{"compound": "Y2IrAuC", "space_group": "P4/mmm", "method": "HSE", "c33 [GPa]": 480.9, "c44 [GPa]": 39.98, "Poisson's ratio (Voigt–Reuss–Hill average)": 0.289, "isotropic aggregate V_P [km s⁻¹]": 4.636, "S-wave velocity of the polycrystalline material [km s⁻¹]": 2.526, "Debye temperature from elastic constants [K]": 313.3}
{"compound": "TaMoGe2Si2", "space_group": "Amm2, No. 38", "method": "GGA-PBEsol", "formation energy from the elements [eV/atom]": -0.4}
{"compound": "Cs2ThSnS4", "space_group": "P2/m, No. 10", "method": "DSH", "computed band gap E_g [eV]": 2.3}
{"compound": "Mn3Ir", "space_group": "Pm-3m, No. 221", "method": "GGA-PBEsol", "magnetization M [Bohr magnetons per atom]": 0.2}